Computed values

Task: estimate the r²SCAN result for the Au1 F1 Hg1 Se1 (013) surface (Pmma) (remark: perhaps lowered by a distortion).
Answer: surface energy per unit area 0.1 J m-2

Q: What does r²SCAN give for the Hf1 Pt3 (102) surface (Pmmn)?
A: The surface energy per unit area is 2.0 J m-2.

Task: estimate the r2SCAN+rVV10 result for the Ag1 As1 Cu2 Te4 (102) surface (I-42m).
Answer: surface energy per unit area 0.4 J m-2

Q: What does r²SCAN give for the Ca1 N2 Sn1 (010) surface (Pna2_1) (remark: may be polar)?
A: The surface energy per unit area is 1.3 J m-2.